Computed values

Crystal	Symmetry	Case	Functional	Remark	Result
cementite-type Fe3B(011) surface	-	-	RPBE	-	DFT-RPBE adsorption energy E_ads of O -0.57 eV; DFT-RPBE adsorption energy E_ads of C 1.47 eV; RPBE adsorption energy difference E_ads(C) − E_ads(O) 2.037 eV
famatinite-type Cu3AsSe4(102) surface	-	-	RPBE	-	DFT-RPBE adsorption energy E_ads of O 1.70 eV
Al2W3C	P4132	-	RPBE	−1.76 eV and −2.07 eV on other faces	DFT-RPBE adsorption energy E_ads of O -1.344 eV
Co3FeB4(012) surface	Pm	-	RPBE	-	DFT-RPBE adsorption energy E_ads of O -0.477 eV
Fe2Si(0001) surface	P-3m1	-	RPBE	-	DFT-RPBE adsorption energy E_ads of O -0.201 eV
IrPtTe3(0001) surface	R-3m	-	RPBE	-	DFT-RPBE adsorption energy E_ads of O 1.969 eV; RPBE-calculated adsorption energy E_ads for OOH 4.11 eV; ΔE(*O) − ΔE(*OOH) (GGA-RPBE) -2.14 eV
AlFe2B2(010) surface	Cmmm	slab: large	RPBE	-	DFT-RPBE adsorption energy E_ads of O -1.389 eV
Th2Se3(100) surface	Pnma	slab: large	RPBE	-	DFT-RPBE adsorption energy E_ads of O -3.223 eV
Rh4Fe3Si(114) surface	I4/mmm	-	RPBE	-	DFT-RPBE adsorption energy E_ads of O -0.26 eV; DFT-RPBE adsorption energy E_ads of C 2.18 eV; RPBE adsorption energy difference E_ads(C) − E_ads(O) 2.44 eV
Co5Ba5O14(10-10) surface	P-3m1	-	RPBE	-	DFT-RPBE adsorption energy E_ads of O 1.80 eV
Mo2Ga2C	P63/mmc	(0001) surface	RPBE	-	DFT-RPBE adsorption energy E_ads of O -0.39 eV; DFT-RPBE adsorption energy E_ads of C 2.39 eV; RPBE adsorption energy difference E_ads(C) − E_ads(O) 2.78 eV
CuAgAu2	P4/mmm	(102) surface	RPBE	-	DFT-RPBE adsorption energy E_ads of O 1.57 eV; RPBE-calculated adsorption energy E_ads for OOH 3.94 eV; ΔE(*O) − ΔE(*OOH) (GGA-RPBE) -2.36 eV
inverse Heusler GaCoFe2(110) surface	-	slab: large	RPBE	-	DFT-RPBE adsorption energy E_ads of O -0.407 eV
C49 HfSi2(021) surface	-	-	RPBE	-	DFT-RPBE adsorption energy E_ads of O -1.13 eV
PdMgDy	P-62m	-	RPBE	−2.82 eV on another face	DFT-RPBE adsorption energy E_ads of O -3.12 eV
Pd6S	P21/c	(010) surface, slab: large	RPBE	-	DFT-RPBE adsorption energy E_ads of O 1.47 eV; RPBE-calculated adsorption energy E_ads for OOH 4.20 eV; ΔE(*O) − ΔE(*OOH) (GGA-RPBE) -2.73 eV